Calculated properties

Q: What does SevenNet-0+D3(BJ) (machine-learned potential) give for HfGe$_{2}$SiO$_{8}$ (space group C2/m, No. 12)?
A: The minimum optical phonon frequency ω$_{min}$ at the Γ point (imaginary modes negative) is 96.64 1/cm.